Calculated properties

Crystal & Space group & Functional & Density of states within about 0.2 eV of the Fermi level [states/eV per atom] & Mean Fermi velocity [10⁵ m/s] \\
\hline
TaAu & P4/nmm, tetragonal & AM05 & 0.779 & 5.085 \\